| Compound | Space group | Case | Functional | Remark | Result | expt. |
|---|---|---|---|---|---|---|
| WMoO6 | Imma | ε_[010] = +0.5%, uniaxial | r2SCAN meta-GGA | - | average volume per atom 14.1 Å3/atom | - |
| cubic perovskite barium metastannate | - | - | DFT (PBEsol) | doubtful: the gap is so narrow that the bands may be crossed or inverted | theoretical band-gap energy 0.09 eV | band gap 3.0 eV |
| Ba2TiSnO6 | P4/mmm | +1.6% isotropic strain within the (001) plane | r2SCAN meta-GGA | - | theoretical direct band gap 3.186 eV | - |
| GdCo5 | P6/mmm | -4.5% uniaxial strain along [0001] | WC | - | average DOS within approximately ±0.2 eV of the Fermi level 1.688 states/eV per atom; spin polarization around the Fermi energy -75.62 %; maximum site-projected spin moment 6.777 μ_B | - |